Calculated properties

According to LDA, Au3V (Pm-3m, no. 221) (moments aligned ↑↑↓↓) has a N(E) within ~0.4 eV of E_F of 1.331 states/eV per atom, a maximum local spin moment of 2.349 Bohr magnetons and a relative energy (FM start = 0) of 138.1 meV per V atom. At the r²SCAN+D3(BJ) level, C6H6N2O2Te (P-1, no. 2) shows a cell volume per atom of 11 A^3/atom. According to HSE06, Cd6S2SeTe3 (P3m1, no. 156) has a length of lattice vector a of 4.428 angstrom, a unit cell dimension c of 21.77 angstrom, a calculated density of 5.391 g/cm^3, an average nearest-neighbor distance ⟨d_NN⟩ of 2.664 angstrom, a shortest Te–neighbor distance in the first coordination shell of 2.785 angstrom and a longest center-to-vertex distance in the Te coordination polyhedron of 2.835 angstrom. At the PET-OMat-S (machine-learned potential) level, Cu3Ru2Y (P6/mmm, no. 191) shows a lowest zone-centre optic mode frequency (negative when imaginary) of 60.81 cm^-1.